First-principles data

With transition-state theory on RPBE//r²SCAN+rVV10, we obtain for the etch step (*O)2SiF2 + HF(g) → (*O)SiF3 + *OH (HF breaking the Si-O back bond) on amorphous SiO2 slab with an areal density of 4.1 OH per nm² (at a site where one Si atom starts bonded to F at 1.58, F at 1.58, O at 1.59, O at 1.61 Å, 1.45 nm² cell) (remark: r2SCAN+rVV10 missed its lab check on barriers; one patch of a glass that a learned potential made; one site of one small amorphous model; the surface is metastable, as it has a lower form) a log10 of the rate of crossing the barrier in s⁻¹ (from the gas at 1 Torr, per free site, 25 °C) of -11.4, a log10 of the rate of crossing the barrier in s⁻¹ (from the gas at 1 Torr, per free site, 250 °C) of -5.5 and a log10 of the rate of crossing the barrier in s⁻¹ (from the gas at 1 Torr, per free site, 600 °C) of -2.3.